{"formula": "Ba2FeRuO6", "sg": "Fm-3m", "xc": "r²SCAN+U", "rms displacement along one axis at 0 K (Ba) [Å]": 0.034, "rms displacement along one axis at 0 K (Fe) [Å]": 0.041, "rms displacement along one axis at 0 K (Ru) [Å]": 0.029, "rms displacement along one axis at 0 K (O) [Å]": 0.057}
{"formula": "AuVS2", "sg": "P6_3/mmc", "xc": "DFT (r2SCAN)", "rms displacement along one axis at 0 K (Au) [Å]": 0.038, "rms displacement along one axis at 0 K (V) [Å]": 0.038, "rms displacement along one axis at 0 K (S) [Å]": 0.044}
{"formula": "aluminium monoselenide", "sg": "P-6m2", "xc": "r²SCAN+rVV10", "rms displacement along one axis at 0 K (Al) [Å]": 0.055, "rms displacement along one axis at 0 K (Se) [Å]": 0.046}
{"formula": "Sr3Al2P4", "sg": "Pnnm", "xc": "r²SCAN+rVV10", "rms displacement along one axis at 0 K (Sr) [Å]": 0.044, "rms displacement along one axis at 0 K (Al) [Å]": 0.052, "rms displacement along one axis at 0 K (P) [Å]": 0.051}
{"formula": "ZnInGaS4", "sg": "I-4", "xc": "DFT (r2SCAN)", "rms displacement along one axis at 0 K (Zn) [Å]": 0.049, "rms displacement along one axis at 0 K (In) [Å]": 0.041, "rms displacement along one axis at 0 K (Ga) [Å]": 0.044, "rms displacement along one axis at 0 K (S) [Å]": 0.052}
{"formula": "Rb3K3SrI8", "sg": "R-3m", "xc": "r²SCAN+rVV10", "rms displacement along one axis at 0 K (Rb) [Å]": 0.059, "rms displacement along one axis at 0 K (K) [Å]": 0.070, "rms displacement along one axis at 0 K (Sr) [Å]": 0.052, "rms displacement along one axis at 0 K (I) [Å]": 0.053}
{"formula": "Cr2ZrS4", "sg": "C2/m", "xc": "DFT (r2SCAN)", "rms displacement along one axis at 0 K (Cr) [Å]": 0.043, "rms displacement along one axis at 0 K (Zr) [Å]": 0.038, "rms displacement along one axis at 0 K (S) [Å]": 0.049}
{"formula": "La2MgPdO6", "sg": "P2_1/c", "xc": "DFT (r2SCAN)", "rms displacement along one axis at 0 K (La) [Å]": 0.033, "rms displacement along one axis at 0 K (Mg) [Å]": 0.047, "rms displacement along one axis at 0 K (Pd) [Å]": 0.028, "rms displacement along one axis at 0 K (O) [Å]": 0.057}
{"formula": "CaMo2O4", "sg": "Pmmn", "xc": "r²SCAN+U", "rms displacement along one axis at 0 K (Ca) [Å]": 0.048, "rms displacement along one axis at 0 K (Mo) [Å]": 0.033, "rms displacement along one axis at 0 K (O) [Å]": 0.053}
{"formula": "Lu3BiO3", "sg": "C2/m", "xc": "DFT (r2SCAN)", "rms displacement along one axis at 0 K (Lu) [Å]": 0.032, "rms displacement along one axis at 0 K (Bi) [Å]": 0.033, "rms displacement along one axis at 0 K (O) [Å]": 0.058}
{"formula": "hexagonal GaTe", "sg": "P63/mmc", "xc": "r²SCAN+rVV10", "rms displacement along one axis at 0 K (Ga) [Å]": 0.047, "rms displacement along one axis at 0 K (Te) [Å]": 0.042}
{"formula": "ordered Mg0.5Cd0.5Se", "sg": "Pc", "xc": "r²SCAN+rVV10", "rms displacement along one axis at 0 K (Mg) [Å]": 0.063, "rms displacement along one axis at 0 K (Cd) [Å]": 0.048, "rms displacement along one axis at 0 K (Se) [Å]": 0.047}